## elemental silicon-I, Ag on a lattice site, charge 0, spin 1/2, about Cs symmetry, nucleus: Ag with 4 Si at 2.45 to 2.48 Å, part of the defect, 2.47 Å from the atom with the most spin
PBEsol on HSE06 geometries results
remark: not the lowest state that a search found; not HSE06's ground state; may be spin-contaminated; sensitive to the k-mesh
site spin magnetisation (Voronoi-cell integration): 0.135 electrons